Simulation summary

We ran PET-MAD (a learned potential) on boron migration in the +1 charge state along the Si⁰–Si³⁺–O pathway in model A of the interface between (110) silicon and SiO2 (entry 1, with Si–Si distance 2.33 Å and Si–O–Si angle 125°) under an applied strain of -3.0% and found that its energy change in the hop is -1.15 eV and its migration barrier is 1.48 eV.